Simulation summary

r²SCAN run on (H3O)Cs2HSeO4(SeO4)·H2O [P1] finished: net magnetization = 0.00 Bohr magnetons per atom
r²SCAN run on K2MgPb [P4/nmm] finished: net magnetization = 0.00 Bohr magnetons per atom
HSE run on F6HgMg2 [C2/m] finished: net magnetization = 0.00 Bohr magnetons per atom
r²SCAN run on CaMg8O9 [Immm] finished: net magnetization = 0.00 Bohr magnetons per atom
r²SCAN+U run on Ruddlesden–Popper Co3La4O10 [I4/mmm] (remark: the magnetic order is undecided) finished: net magnetization = 0.18 Bohr magnetons per atom
HSE run on BeC2CaO6 [P-4] finished: net magnetization = 0.00 Bohr magnetons per atom
GGA-PBE run on H6MnV [F-43m] finished: net magnetization = 0.00 Bohr magnetons per atom
GGA-PBE run on BaIr2P2 [I4/mmm] finished: net magnetization = 0.00 Bohr magnetons per atom
r²SCAN+rVV10 run on ClRb5S2 [P21/c] finished: net magnetization = 0.00 Bohr magnetons per atom
r²SCAN run on O9Ti2V2 [R-3m] finished: net magnetization = 0.00 Bohr magnetons per atom
r²SCAN run on Be3O(CN2)2 [I-4m2] finished: net magnetization = 0.00 Bohr magnetons per atom
GGA-PBE run on N2ScTi [I41/amd] finished: net magnetization = 0.00 Bohr magnetons per atom
r²SCAN+rVV10 run on IMoNaO6 [P21212] finished: net magnetization = 0.00 Bohr magnetons per atom
r²SCAN run on Fe6Co9Cu [P4/mmm] finished: net magnetization = 2.10 Bohr magnetons per atom
r²SCANh run on Li2MgP2Zn [I-42d] finished: net magnetization = 0.00 Bohr magnetons per atom
r²SCAN run on La2PtSi3 [C2221] finished: net magnetization = 0.00 Bohr magnetons per atom
GGA-PBE run on BKLi2Se3 [P21/m] finished: net magnetization = 0.00 Bohr magnetons per atom
GGA-PBE run on Be4CdS5 [I-4m2] finished: net magnetization = 0.00 Bohr magnetons per atom
r²SCAN run on GeIr [P63mc] finished: net magnetization = 0.00 Bohr magnetons per atom
r²SCAN run on hcp Pb [P63/mmc] finished: net magnetization = 0.00 Bohr magnetons per atom
r²SCAN run on F6MnRbSc [Ima2] finished: net magnetization = 0.00 Bohr magnetons per atom
r²SCAN run on Ir4Mg5Tm [P4/m] (remark: 4f moments left out) finished: net magnetization = 0.00 Bohr magnetons per atom
GGA-PBE run on TiMnPd2Sb2 [I-42d] finished: net magnetization = 0.00 Bohr magnetons per atom
r²SCANh run on CuMg2AlSe4 [I-4] finished: net magnetization = 0.00 Bohr magnetons per atom
r²SCAN run on NaO3RbSn2 [R32] finished: net magnetization = 0.00 Bohr magnetons per atom
GGA-PBE run on IrSiZr [Pnma] finished: net magnetization = 0.00 Bohr magnetons per atom
r²SCAN run on Mo3NbO8 [P1] (remark: the magnetic order is undecided) finished: net magnetization = 0.06 Bohr magnetons per atom
r²SCAN+rVV10 run on Pb6Te5I2 [P-1] finished: net magnetization = 0.00 Bohr magnetons per atom
r²SCAN+U run on MnO3Se [Cc] finished: net magnetization = 0.00 Bohr magnetons per atom
r²SCAN+U run on Ni4MnO5 [C2/c] finished: net magnetization = 0.00 Bohr magnetons per atom
r²SCAN run on GaIrMg2 [F-43m] finished: net magnetization = 0.00 Bohr magnetons per atom
r²SCAN run on Al4Cr [I4/m] finished: net magnetization = 0.00 Bohr magnetons per atom